Simulation summary

formula, case, method, peak pull-back force F_max(O) [eV/Å], O height change z − z_0 at the peak restoring force [Å], angle between the flight direction and the surface normal as the O comes clear [degrees], "E_kin,∥(O) on clearing the surface [eV]", slab kinetic energy at the moment of O escape [eV], largest displacement of any substrate atom when the oxygen atom breaks free of the surface [Å]
bare TiN(100) modified by 2:1 O-for-N replacement (11.2/nm²), "recoil ejection of O from the surface, kick along the outward normal to the O atom, which has 2 O-Ti bonds to the surface and lies 0.08 Å below the highest atom, 0.71 nm² cell at 0 K, one trajectory after a recoil of 11.31 eV", r²SCAN molecular dynamics, 5.66, 1.07, 40, 0.46, 0.53, 0.52